Calculations on NaNbF₅ [C2/c] with r2SCAN meta-GGA yield a mean Na Bader volume of 8.5 Å3, a mean Nb Bader volume of 10.7 Å3 and a mean F Bader volume of 17.3 Å3.